Computed values

- gaseous Sn(hmds)(OH), name: (bis(trimethylsilyl)amido)(hydroxo)tin: B2GP-PLYP-D3(BJ)//ωB97X-D3(BJ) (remark: not checked against measurements) vertical ionization energy 8.56 eV, adiabatic ionization energy 7.85 eV, vertical electron affinity 0.38 eV, adiabatic electron affinity 0.82 eV, anion vertical detachment energy 1.25 eV
- a-InGaZnO₄ at a low density of 5.53 g/cm³, Zn atom (neighbours O at 1.94, 1.97, 1.99 and 2.10 Å; nearest metal Zn at 2.93 Å; 3.66 Å from the defect) at interstitial H (charge +1; as a hydroxyl; nearest metals Ga at 2.3 Å, Zn at 2.3 Å, Zn at 2.7 Å, Ga at 2.8 Å and In at 3.0 Å): LAK ΔSCF on r2SCAN geometries (remark: not checked against measurements; a learned potential made the glass; without the cell's charged background, about 0.2 eV higher per unit of positive charge) core-level Zn 2p binding-energy shift (relative to its element's mean in the defect-free film) 0.55 eV
- amorphous In-Ga-Zn oxide (In:Ga:Zn = 10:1:1), In atom (bonded to 5 O at 1.97 to 2.37 Å), defect-free, quenched sample 5: r2SCAN with semicore states (remark: such values missed their lab check, which had only other elements; a learned potential made the glass) quadrupole coupling C_Q of ¹¹⁵In -389 MHz
- Ge-Ge bond cleavage by HF in the germanium cluster model Ge(OH)₂F-GeH₃ in water, associative attack at 1 molar etchant, with 3 more water molecules included explicitly: ωB97M-V/SMD//B3LYP-D4 (remark: this method missed its lab check) Gibbs energy of the reactant complex relative to the separated reactants (25 °C) 21.7 kJ/mol, Gibbs energy of the first transition state relative to the separated reactants (Ge-F forms and 2 H transfers, 25 °C) 51.3 kJ/mol, Gibbs energy of the first intermediate relative to the separated reactants (adduct, 25 °C) 15.6 kJ/mol, Gibbs energy of the second transition state relative to the separated reactants (Ge-Ge breaks and H transfer, 25 °C) 175.3 kJ/mol, Gibbs energy of the second intermediate relative to the separated reactants (with the bond broken and a new group on the center, 25 °C) 168.3 kJ/mol, Gibbs energy of the product complex relative to the separated reactants (25 °C) 22.0 kJ/mol
- non-crystalline In–Ga–Zn oxide with [In]:[Ga]:[Zn] = 2:3:1, Ga atom (with a share of the trapped electrons; neighbours O at 1.90, 1.93 and 1.95 Å; nearest metal In at 2.60 Å; 1.97 Å from the defect) at an O vacancy holding one H (charge -1; as H on metal; the missing O was bonded to 1 In, 2 Ga and 1 Zn; nearest metals In at 1.6 Å, Ga at 2.0 Å, Ga at 2.1 Å, Zn at 2.7 Å and Ga at 3.5 Å): LAK on r2SCAN geometries (remark: such values missed their lab check; a learned potential made the glass; it may ionize in a larger cell; metals trap two of the electrons, and in HSE06 such forms are almost never as stable as charge +1) quadrupole coupling C_Q of ⁷¹Ga -24.6 MHz, field-gradient asymmetry η 0.63
- protonolysis reaction WH(CH₃)₅(g) + H₂(g) → WH₂(CH₃)₄(g) + CH₄(g): transition-state theory with Eckart tunneling on CCSD(T)//ωB97X-D3(BJ) (remark: the same calculation in ωB97M-V missed its lab check on rates; its basis overbinds saddles with such heavy atoms, so the barrier is probably too low) log10 of the rate constant in cm³ molecule⁻¹ s⁻¹ (100 °C, high-pressure limit) -16.5, log10 of the rate constant in cm³ molecule⁻¹ s⁻¹ (200 °C, high-pressure limit) -15.7, log10 of the rate constant in cm³ molecule⁻¹ s⁻¹ (300 °C, high-pressure limit) -15.2, log10 of the rate constant in cm³ molecule⁻¹ s⁻¹ (400 °C, high-pressure limit) -14.8
- diamond(111), with one H on each top C atom, etch step (*C)2CH2 + H(g) → (*C)CH3 + *C• (H• breaking the C-C back bond; once the site has reacted with 1 H2), 0.88 nm² cell: RPBE//r2SCAN+rVV10 (remark: r2SCAN+rVV10 missed its lab check on barriers; its electronic state is in doubt; semilocal DFT tends to lower or remove radicals' barriers) reverse barrier 2.28 eV
- monolayer MoSe2, etch step ClF3(g) → ClF2 (near the surface, with no covalent bond to it) + F (on 1 Se), where the ClF2 is held as an anion (ClF3 breaking its Cl-F bond), 1.51 nm² slab model: r2SCAN+rVV10 (remark: not checked against measurements) adsorption energy before reaction (negative if bound) -0.43 eV, reaction energy (from the separated reactants to the product) -0.90 eV
- elementary step CH₃CH₂OH* → CH₃CH₂O* + H* on CO-covered Ru(0001) with 9.8 preadsorbed CO per nm², lateral cell area: 1.02 nm²: harmonic transition-state theory on rev-vdW-DF2 (remark: this method missed its lab check on clean surfaces' barriers; the barrier may be too high, as the path starts above the reactants' lowest state; any barrier to entering the layer is left out) log10 of the reaction probability per collision from the gas (300 °C, if the layer doesn't block it) -3.3
- t-HfO₂ (110) slab in vacuum (P42/nmc, 8 cation layers), orientation given for a 3.6 × 3.6 × 5.2 Å bulk cell, uncapped film at its equilibrium in-plane lattice constants, areas referred to the as-cut film: LDA on r2SCAN+rVV10 geometries (remark: not checked against measurements) magnitude of the difference between its faces' vacuum levels 0.08 eV
- bare (111)-oriented iridium surface, ordered monolayer of the thiol C11H24OS (R-SH → RS* + ½ H2, R = 11-hydroxyundecyl), 1-molecule cell, 5.24 molecules/nm²: rev-vdW-DF2 (remark: this kind of calculation missed its lab check) monolayer thickness (from the uncoated surface's top atom to the molecules', not counting H) 15.7 Å
- gaseous AsCl2(SH), name: dichloro(sulfanyl)arsine: binary-encounter-Bethe (BEB) theory on Hartree-Fock orbitals with an ωB97M-V threshold (remark: this method missed its lab check) peak total electron-impact ionization cross section 13.4 Å²
- diamond cubic Si [Fd-3m], Zn on Si's site next to interstitial Na, charge 0, spin 1/2, about Cs symmetry, nucleus: Si with 4 Si at 2.35 to 2.36 Å, 6.05 Å from the atom with the most spin: DD-PBE0 on HSE06 geometries (remark: probably depends on the cell's size) net spin on the atom (in its Voronoi cell) 0.023 electrons
- Mg3CdTe4 [P-43m], interstitial Si, an ordered alloy, in the growth that favours it most, with chemical potentials relative to the elements of 0 eV for Si: r2SCAN+rVV10 with HSE06 band edges (remark: a lower state may be missing; not checked against measurements) formation energy with Fermi level at valence band top (charge +2) 0.65 eV, formation energy with Fermi level at valence band top (charge +1) 1.89 eV, formation energy with Fermi level at valence band top (charge 0) 3.38 eV, formation energy with Fermi level at valence band top (charge -1) 5.79 eV, formation energy with Fermi level at valence band top (charge -2) 8.52 eV, formation energy with Fermi level in mid gap 3.27 eV
- oxygen vacancy near the a-SiO₂/β-Ga₂O₃(2̄01) interface, 1.2 Å into the β-Ga2O3 from interface 2, total charge +1, reaction: H in the O vacancy → the vacancy + H on a nearby anion: HISS + transition-state theory with a kT/h prefactor (remark: one path at one site in one model; not checked against measurements) log10 of the zero-point-corrected forward rate per second (at 125 °C) -16.0, log10 of the zero-point-corrected forward rate per second (at 400 °C) -3.9, log10 of the zero-point-corrected reverse rate per second (at 125 °C) 7.2, log10 of the zero-point-corrected reverse rate per second (at 400 °C) 9.8
- decomposition of AlH(CH₃)₂* to AlH(CH₃)* + CH₃* on hfac-covered Al-terminated θ-CuAl₂(001) at 2.2 hfac/nm², 1.83 nm² cell, hfac: hexafluoroacetylacetonate: rev-vdW-DF2 (remark: this method puts whole depositions too far uphill; the layer rearranges into a lower form than its reference; the surface itself rearranges; the search may have missed a lower arrangement of the layer) reaction energy (each species adsorbed separately) -0.31 eV
- bare (100)-oriented copper surface, C atom (bonded to 2 O and C) of intact adsorbed acetic acid, coverage 0.99 × 10¹⁴ cm⁻²: r2SCAN ΔSCF on r2SCAN+rVV10 geometries (remark: not checked against measurements) core-level C 1s binding-energy shift (relative to C bonded to 2 O and C in gaseous AcOH, after adding the adsorbate-free surface's work function) -2.82 eV, initial-state part of the C 1s shift (relative to C bonded to 2 O and C in gaseous AcOH, after adding the adsorbate-free surface's work function) 1.42 eV, final-state (screening) part of the C 1s shift (relative to C bonded to 2 O and C in gaseous AcOH, after adding the adsorbate-free surface's work function) -4.24 eV
- Mo(110) with no preadsorbed species, band of the antisymmetric Mo-N stretch of N bonded to C and three Mo (the higher in wavenumber of 2 such; one mode per cell) at the reacting site after the step NMe2* → NMe* + CH3* (earlier: NMe2 is adsorbed alone), A_cell = 1.1 nm²: rev-vdW-DF2 (remark: the product may have lower forms) mean length of the stretching bonds 2.103 Å
- m-ZrO₂, complex of a Ta-on-Zr substitution and a Ca-on-Zr substitution (Ta_Zr–Ca_Zr), charge -2, spin 1/2, about C1 symmetry, nucleus: Zr with 7 O at 2.07 to 2.27 Å, 3.46 Å from the atom with the most spin: r2SCAN on HSE06 geometries net spin on the atom (in its Voronoi cell) 0.022 electrons
- free monolayer of h-BN, one impact of a neutral 15 eV Ar atom, incident along the normal, on a line that passes 0.71 Å from B at the top and 0.73 Å from N at the top, slab at 0 K, at the moment of the greatest force on the projectile: RPBE on r2SCAN geometries (remark: not checked against measurements; one trajectory, not a mean) potential energy (relative to the slab at rest and the projectile far away) 7.71 eV
- NiAl [Pm3̄m, #221], random substitution of aluminum by niobium, defect site fraction 2.8/100 overall, 6% on Al sites, FM initial guess, static ions, mean over x, y and z: PBEsol + Kubo-Greenwood residual resistivity of one spin channel alone (spin parallel to the starting moments) 77 μΩ cm, residual resistivity of one spin channel alone (spin antiparallel to the starting moments) 77 μΩ cm
- NbB₂ [P6/mmm, #191], interstitial Fe (Feᵢ) diffusion: optB86b-vdW on r2SCAN geometries (remark: not checked against measurements) migration barrier (within the (001) plane) 1.91 eV, migration barrier (in all three dimensions) 2.49 eV, solution energy at the highest saddle (against bulk Fe) 6.72 eV, energy of the true interstitial above the lowest form, where it takes a host atom's site 1.79 eV, migration barrier as a true interstitial, never resting on a host atom's site 0.12 eV
- hydroxylated alpha-Al₂O₃(11̄02), 4.1 terminal OH nm⁻² and 4.1 bridging OH nm⁻², ordered monolayer of the aminosilane C12H29NSi (O-H* + R-SiMe2(NMe2) → O-SiMe2R* + HNMe2, R = octyl), 2-molecule cell, 2.74 molecules/nm²: optB88-vdW on rev-vdW-DF2 geometries (remark: not checked against measurements) reaction energy per molecule (from the uncoated surface and the gas, negative if favourable) -1.62 eV
- TaN(001)/amorphous Al₂O₃/TaN(001) with an excess of 4.8 O atoms nm⁻², N atom (bonded to 6 Ta at 2.18 to 2.29 Å; 3.2 Å from the defect's centre; 4.4 Å into the electrode from the electrode's outer plane) at an N vacancy (4.4 Å into the electrode from the electrode's outer plane) in a stack: LAK ΔSCF on r2SCAN geometries (remark: atoms' shifts narrowly missed their lab check; one small model of the interface; the stack has a lower, rebuilt form) core-level N 1s binding-energy shift (relative to the same atom without the defect) -0.41 eV
- amorphous In-Ga oxide (In:Ga = 2:1), O atom (neighbours In at 2.11 Å (which has 6 O), In at 2.13 Å (5 O), In at 2.23 Å (5 O), In at 2.25 Å (6 O)), defect-free, quenched sample 5, 1 eV broadening, energy scale calibrated to ZnO's measured peak: r2SCAN with half a core hole (remark: not checked against measurements; a learned potential made the glass) peak cross-section of the O K-edge absorption (1st of 2 peaks) 1.19 Mb, peak cross-section of the O K-edge absorption (2nd of 2 peaks) 0.92 Mb
- amorphous In-Ga oxide (In:Ga = 3:1), O atom (neighbours Ga at 1.89 Å (which has 4 O), Ga at 1.99 Å (5 O), In at 2.20 Å (6 O), In at 2.31 Å (7 O); 2.47 Å from the defect) at interstitial H (charge -1; as H on metal; nearest metals Ga at 1.7 Å, In at 2.0 Å, Ga at 2.6 Å, In at 3.6 Å and Ga at 3.7 Å): HSE06 on r2SCAN geometries (remark: such values missed their lab check; a learned potential made the glass; usually not the lowest form at this charge) quadrupole coupling C_Q of ¹⁷O -1.96 MHz, field-gradient asymmetry η 0.73
- V_Si near the Si₄O₅N₂/Si(001) interface, located in Si, interface 1 at a distance of 3.4 Å: HISS (remark: one site in one model; shallow levels aren't counted; a nearby site is lower; a lower state of another sort isn't counted; a broken-symmetry spin state) stable charge with the Fermi level at the VBM of Si 1 e, stable charge with the Fermi level at the CBM of Si -1 e
- germanium (100)-(2×1) surface passivated with one OH and one H per dimer, OH groups in a line on one side of the dimer row, reaction O-H* + Si2Cl6 → O-Si(SiCl3)Cl2* + HCl (first ligand exchange; SiCl3 = trichlorosilyl), lateral cell area of 1.28 nm²: transition-state theory on rev-vdW-DF2//r2SCAN+rVV10 (remark: r2SCAN+rVV10 missed its lab check on barriers; a barrierless path may exist; a lower path may exist; this method's largest rise lies between other states) log10 of the rate constant of crossing the barrier in s⁻¹ (from the adsorbed state, 100 °C) 8.7, log10 of the rate constant of crossing the barrier in s⁻¹ (from the adsorbed state, 200 °C) 9.5, log10 of the rate constant of crossing the barrier in s⁻¹ (from the adsorbed state, 300 °C) 9.9, log10 of the rate constant of crossing the barrier in s⁻¹ (from the adsorbed state, 400 °C) 10.3
- O_i point defect near the interface of a-HfO₂ on a-In₂O₃, charge-dependent bonding (+2: 1 Hf + 2 O, -2: 3 Hf), 0.3 Å within a-HfO₂ from interface 2: HSE06 (remark: one site in one model; its depth differs with its charge) net spin moment (charge state -1) 1 μB, length of the O atom's shortest bond, to Hf (charge state -1) 2.122 Å, intrinsic atomic orbital (IAO) charge of the O atom (charge state -1) -0.57 e, largest Hirshfeld spin of one atom, on O (charge state -1) 0.50 μB
- aqueous conversion of [Mn(C2O4)(OH)(H2O)3]⁻ (octahedral, sextet, ligand bound by 2 carboxyl O) to [Mn(C2O4)(OH)(H2O)2]⁻ (trigonal bipyramidal, sextet, ligand bound by 2 carboxyl O), balanced by liquid water; ligand, in any protonation state: oxalate: ωB97M-V/SMD//B3LYP-D4 with no outer waters (remark: not checked against measurements) standard Gibbs energy change at 25 °C -2.0 kJ/mol
- CoFe [Pm-3m], in tension along [100], other stresses relaxed: PBEsol transverse strain (perpendicular to the load and to [010], at 12.5% tensile strain) -5.0 %, transverse strain (perpendicular to the load and to [010], at 13.1% tensile strain) -5.3 %, transverse strain (perpendicular to the load and to [010], at 13.8% tensile strain) -5.6 %, transverse strain (perpendicular to the load and to [010], at 15% tensile strain) -6.3 %
- ZrO₂ in the tetragonal P42/nmc structure with 3.12% N and 3.12% Cl on the anion sublattice, no external stress, supercell composition Zr₃₂O₆₀N₂Cl₂: r2SCAN+rVV10 (remark: the tetragonal cell is distorted, and is tetragonal only on average) effective coordination number of Zr 6.2, mean bond length of Zr 2.143 Å, effective coordination number of O 3.2, mean bond length of O 2.144 Å, effective coordination number of Cl 3.8, mean bond length of Cl 2.642 Å